Computed values

According to DFT-r2SCAN, Ca2Pt4Zn5 in Fmmm has a platinum electric field gradient (Vzz) of -8.56 ×10²¹ V/m² and a ηQ(Pt) of 0.05. According to r2SCAN with HSE06 band edges, a S-on-N antisite defect in Y4N2S3 in Pnnm (in the growth limit that most favours this defect) (remark: further charges may be stable) has a defect formation enthalpy with the Fermi energy at midgap of -0.05 eV. According to r2SCAN with HSE06 band edges, W substituting for Sb in BaSb2O6 in P-31m has a donor level (1+/0) above Ev of 3.75 eV and a donor level (1+/0) below Ec of 1.08 eV. At the DFT-r2SCAN level, a neutral vacancy on the Sb sublattice in NiZr5Sb3 in P6_3/mcm (at the Sb-rich extreme) shows a formation energy before relaxation of 4.21 eV. At the DFT-r2SCAN level, rock-salt CrN in Fm-3m (remark: With all its spins parallel, the crystal lies 249 meV per spin above this order in r2SCAN, which is far more than in the model. So its spins don't follow the model, and none of these values can be relied on) shows a Weiss temperature θW of -935 K. According to DFT-r2SCAN, Zr3Rh2AuZn3 in P-62m has a gold electric field gradient (Vzz) of 21.2 ×10²¹ V/m², a ηQ(Au) of 0.00, an unsigned quadrupole coupling constant (QCC) of Au of 281 MHz and a highest nuclear quadrupole resonance frequency of gold of 140 MHz. At the DFT-r2SCAN level, recoil-free γ-ray resonance absorption by gold-197 in Zn4Au2Ca in P4_2/mnm shows a QS(Au) of 3.37 mm/s, a gold electric field gradient (Vzz) of 31.7 ×10²¹ V/m² and a ηQ(Au) of 0.13. At the r2SCAN with HSE06 band edges level, Ho substituting for Zr in orthorhombic-I ZrO2 in Pbca (in the growth limit that most favours this defect) shows a defect formation enthalpy with the Fermi energy at midgap of -0.05 eV.